Formula; Case; Functional; Remark; Result
gas-phase reaction SiH3Cl + H2O → SiH2Cl(OH) + H2; -; transition-state theory on ωB97M-V//PBE0-D3(BJ); "not checked against measurements; the barrier from the reactants' complex may be much higher"; "log10(k_obs/s⁻¹) under pseudo-first-order conditions, 100 Pa co-reactant, 200 °C -11.3; log10(k_obs/s⁻¹) under pseudo-first-order conditions, 100 Pa co-reactant, 300 °C -8.7; log10(k_obs/s⁻¹) under pseudo-first-order conditions, 100 Pa co-reactant, 400 °C -7.0"
gas-phase reaction Se(SiMe3)2 + H2O → Se(SiMe3)(OH) + SiHMe3; -; transition-state theory on CCSD(T)//PBE0-D3(BJ); "not checked against measurements; the barrier from the reactants' complex may be much higher"; "log10(k_obs/s⁻¹) under pseudo-first-order conditions, 100 Pa co-reactant, 200 °C -41.1; log10(k_obs/s⁻¹) under pseudo-first-order conditions, 100 Pa co-reactant, 300 °C -33.4; log10(k_obs/s⁻¹) under pseudo-first-order conditions, 100 Pa co-reactant, 400 °C -27.9"
gas-phase reaction Si(NEt2)4 + H2S → Si(NEt2)3(SH) + HNEt2; -; transition-state theory on ωB97M-V//PBE0-D3(BJ); "not checked against measurements; the barrier from the reactants' complex may be much higher"; "log10(k_obs/s⁻¹) under pseudo-first-order conditions, 100 Pa co-reactant, 200 °C -18.6; log10(k_obs/s⁻¹) under pseudo-first-order conditions, 100 Pa co-reactant, 300 °C -15.1; log10(k_obs/s⁻¹) under pseudo-first-order conditions, 100 Pa co-reactant, 400 °C -12.6"
the gas-phase reaction SiMeCl3 + H2O → SiCl3(OH) + CH4; -; transition-state theory on r2SCAN-D4//PBE0-D3(BJ); "not checked against measurements; the barrier from the reactants' complex may be much higher"; "log10(k_obs/s⁻¹) under pseudo-first-order conditions, 100 Pa co-reactant, 200 °C -16.7; log10(k_obs/s⁻¹) under pseudo-first-order conditions, 100 Pa co-reactant, 300 °C -13.4; log10(k_obs/s⁻¹) under pseudo-first-order conditions, 100 Pa co-reactant, 400 °C -11.0"
gas-phase reaction BiPh3 + NH3 → BiPh2(NH2) + C6H6; -; transition-state theory on CCSD(T)//PBE0-D3(BJ); "not checked against measurements; the barrier from the reactants' complex may be much higher"; "log10(k_obs/s⁻¹) under pseudo-first-order conditions, 100 Pa co-reactant, 200 °C -15.9; log10(k_obs/s⁻¹) under pseudo-first-order conditions, 100 Pa co-reactant, 300 °C -12.7; log10(k_obs/s⁻¹) under pseudo-first-order conditions, 100 Pa co-reactant, 400 °C -10.4"
the gas-phase reaction SiMe3(OEt) + NH3 → SiMe2(NH2)(OEt) + CH4; -; transition-state theory on r2SCAN-D4//PBE0-D3(BJ); "not checked against measurements; the barrier from the reactants' complex may be much higher"; "log10(k_obs/s⁻¹) under pseudo-first-order conditions, 100 Pa co-reactant, 200 °C -18.3; log10(k_obs/s⁻¹) under pseudo-first-order conditions, 100 Pa co-reactant, 300 °C -14.7; log10(k_obs/s⁻¹) under pseudo-first-order conditions, 100 Pa co-reactant, 400 °C -12.1"
the gas-phase reaction MoCpMe(CO)3 + H2 → MoCpH(CO)3 + CH4; -; transition-state theory on CCSD(T)//PBE0-D3(BJ); "not checked against measurements; oxidative addition wasn't searched"; "log10(k_obs/s⁻¹) under pseudo-first-order conditions, 100 Pa co-reactant, 200 °C -17.6; log10(k_obs/s⁻¹) under pseudo-first-order conditions, 100 Pa co-reactant, 300 °C -13.7; log10(k_obs/s⁻¹) under pseudo-first-order conditions, 100 Pa co-reactant, 400 °C -11.0"
the gas-phase reaction TaBr5 + NH3 → TaBr4(NH2) + HBr; -; transition-state theory on ωB97M-V//PBE0-D3(BJ); "not checked against measurements; the barrier from the reactants' complex may be much higher"; "log10(k_obs/s⁻¹) under pseudo-first-order conditions, 100 Pa co-reactant, 200 °C -1.0; log10(k_obs/s⁻¹) under pseudo-first-order conditions, 100 Pa co-reactant, 300 °C -0.4; log10(k_obs/s⁻¹) under pseudo-first-order conditions, 100 Pa co-reactant, 400 °C 0.0"
the gas-phase reaction Bi(NEt2)3 + H2O → Bi(NEt2)2(OH) + HNEt2; -; transition-state theory on PBE0-D3(BJ); "not checked against measurements; the reactants first form a complex; the barrier from the reactants' complex may be much higher"; "log10(k_obs/s⁻¹) under pseudo-first-order conditions, 100 Pa co-reactant, 200 °C 2.8; log10(k_obs/s⁻¹) under pseudo-first-order conditions, 100 Pa co-reactant, 300 °C 2.7; log10(k_obs/s⁻¹) under pseudo-first-order conditions, 100 Pa co-reactant, 400 °C 2.6"
gas-phase reaction Sb(NMe2)3 + NH3 → Sb(NH2)(NMe2)2 + HNMe2; -; transition-state theory on ωB97M(2)//PBE0-D3(BJ); "not checked against measurements; the barrier from the reactants' complex may be much higher"; "log10(k_obs/s⁻¹) under pseudo-first-order conditions, 100 Pa co-reactant, 200 °C -6.7; log10(k_obs/s⁻¹) under pseudo-first-order conditions, 100 Pa co-reactant, 300 °C -5.1; log10(k_obs/s⁻¹) under pseudo-first-order conditions, 100 Pa co-reactant, 400 °C -4.0"
gas-phase reaction Ba(dmap)2 + H2O → Ba(OH)(dmap) + Hdmap; dmap: 1-dimethylamino-2-propoxo; transition-state theory on r2SCAN-D4//PBE0-D3(BJ); "not checked against measurements; the saddle lies below the separated products; the reactants first form a complex; the barrier from the reactants' complex may be much higher; at the collision or kT/h limit"; log10(k_obs/s⁻¹) under pseudo-first-order conditions, 100 Pa co-reactant, 400 °C 6.9
the gas-phase reaction GeBr4 + H2S → GeBr3(SH) + HBr; -; transition-state theory on CCSD(T)//PBE0-D3(BJ); "not checked against measurements; the barrier from the reactants' complex may be much higher"; "log10(k_obs/s⁻¹) under pseudo-first-order conditions, 100 Pa co-reactant, 200 °C -12.4; log10(k_obs/s⁻¹) under pseudo-first-order conditions, 100 Pa co-reactant, 300 °C -9.6; log10(k_obs/s⁻¹) under pseudo-first-order conditions, 100 Pa co-reactant, 400 °C -7.7"
the gas-phase reaction NbF5 + H2O → NbF4(OH) + HF; -; transition-state theory on CCSD(T)//PBE0-D3(BJ); "not checked against measurements; the saddle lies below the separated products; the barrier from the reactants' complex may be much higher"; "log10(k_obs/s⁻¹) under pseudo-first-order conditions, 100 Pa co-reactant, 200 °C 1.8; log10(k_obs/s⁻¹) under pseudo-first-order conditions, 100 Pa co-reactant, 300 °C 2.0; log10(k_obs/s⁻¹) under pseudo-first-order conditions, 100 Pa co-reactant, 400 °C 2.1"
gas-phase reaction SiMe(NMe2)3 + HF → SiMeF(NMe2)2 + HNMe2; -; transition-state theory on PBE0-D3(BJ); "not checked against measurements; the barrier from the reactants' complex may be much higher"; "log10(k_obs/s⁻¹) under pseudo-first-order conditions, 100 Pa co-reactant, 200 °C -0.6; log10(k_obs/s⁻¹) under pseudo-first-order conditions, 100 Pa co-reactant, 300 °C -0.1; log10(k_obs/s⁻¹) under pseudo-first-order conditions, 100 Pa co-reactant, 400 °C 0.2"
gas-phase reaction Ti(NEtMe)4 + H2S → Ti(NEtMe)3(SH) + HNEtMe; -; transition-state theory on r2SCAN-D4//PBE0-D3(BJ); "not checked against measurements; a lower saddle may have been missed; the barrier from the reactants' complex may be much higher"; "log10(k_obs/s⁻¹) under pseudo-first-order conditions, 100 Pa co-reactant, 200 °C 2.1; log10(k_obs/s⁻¹) under pseudo-first-order conditions, 100 Pa co-reactant, 300 °C 2.0; log10(k_obs/s⁻¹) under pseudo-first-order conditions, 100 Pa co-reactant, 400 °C 2.0"
gas-phase reaction MoOF3 + NH3 → MoOF2(NH2) + HF; -; transition-state theory on r2SCAN-D4//PBE0-D3(BJ); "not checked against measurements; the saddle lies below the separated products; the barrier from the reactants' complex may be much higher"; "log10(k_obs/s⁻¹) under pseudo-first-order conditions, 100 Pa co-reactant, 200 °C 0.4; log10(k_obs/s⁻¹) under pseudo-first-order conditions, 100 Pa co-reactant, 300 °C 0.8; log10(k_obs/s⁻¹) under pseudo-first-order conditions, 100 Pa co-reactant, 400 °C 1.1"